Computed values

## Mg₂STe (110) surface [I4̄2d, #122], 8.6 Å film
HSE06 results
conduction band minimum below the vacuum level: 2.95 eV

## SrTaF7 [P21/m], (010) surface, 7.2 Å film
PBEsol results
conduction band minimum below the vacuum level: 3.49 eV